Compound; System; Method; Remark; Thermochemical threshold Eth(0 K) [eV]
Cl⁻ + CFClI⁺ ion-pair channel of gas-phase CFCl2I under electron impact; -; CCSD(T)//ωB97X-D3(BJ); not checked against measurements; 7.50
the gas-phase dissociative ionization e⁻ + FeCp(SiH3)(CO)2 → FeCp(CO)2⁺ + SiH3 + 2 e⁻; -; B2GP-PLYP-D3(BJ)//ωB97X-D3(BJ); "not checked against measurements; the double hybrid and the other functionals disagree"; 10.94
gas-phase dissociative electron attachment e⁻ + (SiMe2OMe)2O → CH3OSi(CH3)2OSi(CH3)2OCH2 + H⁻; parent molecule: 1,3-dimethoxytetramethyldisiloxane; B2GP-PLYP-D3(BJ)//ωB97X-D3(BJ); not checked against measurements; 3.48
the gas-phase ion-pair formation e⁻ + GeMeCl2 → GeCl2⁻ + CH3⁺ + e⁻; -; PBE0-D3(BJ)//ωB97X-D3(BJ); not checked against measurements; 9.82
gas-phase dissociative ionization e⁻ + Ir(OMe) → Ir + OCH3⁺ (rearranged) + 2 e⁻; -; ωB97M-V//ωB97X-D3(BJ); not checked against measurements; 9.96
gas-phase dissociative electron attachment e⁻ + GaCl2(StBu) → GaCl2⁻ + StBu; -; B2GP-PLYP-D3(BJ)//ωB97X-D3(BJ); not checked against measurements; 0.36
the gas-phase dissociative ionization e⁻ + AsCl2(NEtMe) → AsCl(NEtMe) + Cl⁺ + 2 e⁻; -; CCSD(T)//ωB97X-D3(BJ); not checked against measurements; 16.23
gas-phase dissociative electron attachment e⁻ + AlMe2(SiCl3) → AlMe2 + SiCl3⁻; -; r2SCAN-D4//ωB97X-D3(BJ); not checked against measurements; 0.24
formation of a rearranged SiCl3CH2SiCl2⁺ ion via e⁻ + CH2(SiCl3)2 → SiCl3CH2SiCl2⁺ + Cl + 2e⁻ in the gas phase; parent molecule: bis(trichlorosilyl)methane; CCSD(T)//ωB97X-D3(BJ); not checked against measurements; 11.48
the gas-phase dissociative ionization e⁻ + nBuSH → CH3CH2CH2CHSH⁺ + H + 2 e⁻; parent molecule: 1-butanethiol; CCSD(T)//ωB97X-D3(BJ); not checked against measurements; 10.70
reaction TaCl2Br(g) + e⁻ → TaClBr⁺(g) + Cl(g) + 2e⁻; -; CCSD(T)//ωB97X-D3(BJ); "not checked against measurements; a ground state's spin is unsure"; 12.40
electron-induced heterolytic dissociation W(CO)5(NH3) → W(CO)5⁻ + NH3⁺ in the gas phase; -; r2SCAN-D4//ωB97X-D3(BJ); not checked against measurements; 8.99
gas-phase Si(SiCl3)Cl2⁺ production via e⁻ + Si3Cl8 → Si(SiCl3)Cl2⁺ + SiCl3 + 2e⁻; parent molecule: octachlorotrisilane; ωB97M-V//ωB97X-D3(BJ); not checked against measurements; 10.69
gas-phase dissociative electron attachment e⁻ + InMe(SH) → In(SH) + CH3⁻; -; B2GP-PLYP-D3(BJ)//ωB97X-D3(BJ); not checked against measurements; 0.77
OH⁺ + RuCl2 + 2e⁻ fragmentation channel of gas-phase RuCl2(OH) under electron impact; -; ωB97M-V//ωB97X-D3(BJ); "not checked against measurements; a ground state's spin is unsure"; 15.38
gas-phase ion-pair formation e⁻ + CH2=CMeCOOMe → CH3C(CH2)C(O)OCH2⁺ + H⁻ + e⁻; parent molecule: methyl methacrylate; CCSD(T)//ωB97X-D3(BJ); not checked against measurements; 10.52
the gas-phase dissociative ionization e⁻ + Se(OH)2 → Se(OH)⁺ + OH + 2 e⁻; -; CCSD(T)//ωB97X-D3(BJ); not checked against measurements; 12.04
the gas-phase dissociative ionization e⁻ + Ru(CO)2(PF3) → Ru(CO)2⁺ + PF3 + 2 e⁻; -; ωB97M-V//ωB97X-D3(BJ); "not checked against measurements; far from the other functionals"; 8.74
the gas-phase dissociative electron attachment e⁻ + CH2FBr → CH2F + Br⁻; -; B2GP-PLYP-D3(BJ)//ωB97X-D3(BJ); not checked against measurements; -0.40
process e⁻ + CH2FCN → CH2FC⁻ + N (DEA, gas phase, product anion as loosely associated fragments); parent molecule: fluoroacetonitrile; PBE0-D3(BJ)//ωB97X-D3(BJ); not checked against measurements; 4.50
S⁻ formation from gas-phase AgS by electron attachment with loss of atomic Ag; -; ωB97M-V//ωB97X-D3(BJ); not checked against measurements; 0.28
gas-phase dissociative ionization e⁻ + GaCl3(OMe2) → GaCl2(OMe2)⁺ + Cl + 2 e⁻; -; r2SCAN-D4//ωB97X-D3(BJ); not checked against measurements; 11.05
electron-attachment-induced fragmentation of gaseous In(O2CH) into O2CH⁻ and a neutral indium atom; -; B2GP-PLYP-D3(BJ)//ωB97X-D3(BJ); not checked against measurements; 1.05
gas-phase ion-pair formation e⁻ + AsH2(NMe2) → AsH2⁻ + NMe2⁺ + e⁻; -; r2SCAN-D4//ωB97X-D3(BJ); "not checked against measurements; a ground state's spin is unsure; the ion is taken intact, though it has a lower isomer"; 9.47
gas-phase ion-pair formation e⁻ + InMe(NMe2) → InMe⁺ + NMe2⁻ + e⁻; -; PBE0-D3(BJ)//ωB97X-D3(BJ); not checked against measurements; 7.91
Cl⁻ + SiF⁺ ion-pair channel of gas-phase SiFCl under electron impact; -; B2GP-PLYP-D3(BJ)//ωB97X-D3(BJ); not checked against measurements; 8.40
NNN + H⁺ + 2e⁻ channel in the electron ionization of gas-phase HN3; parent molecule: hydrazoic acid; B2GP-PLYP-D3(BJ)//ωB97X-D3(BJ); this method's mean absolute error is over its lab check's limit; 17.41
Cl⁻ + TiH⁺ ion-pair channel of gas-phase TiHCl under electron impact; -; ωB97M-V//ωB97X-D3(BJ); not checked against measurements; 7.82
gas-phase AuCl⁺ production via e⁻ + AuCl(PF3) → AuCl⁺ + PF3 + 2e⁻; -; ωB97M-V//ωB97X-D3(BJ); not checked against measurements; 12.47
gas-phase dissociative ionization e⁻ + SiF(NHMe) → SiF + NHMe⁺ (rearranged) + 2 e⁻; -; PBE0-D3(BJ)//ωB97X-D3(BJ); not checked against measurements; 10.35
C2H4⁺ + Ru(CO)2 + 2e⁻ fragmentation channel of gas-phase Ru(C2H4)(CO)2 under electron impact; -; B2GP-PLYP-D3(BJ)//ωB97X-D3(BJ); not checked against measurements; 11.93
MoH2 + O⁺ + 2e⁻ channel in the electron ionization of gas-phase Mo(O)H2; -; CCSD(T)//ωB97X-D3(BJ); "not checked against measurements; some of this molecule's thresholds have a large triples correction"; 20.07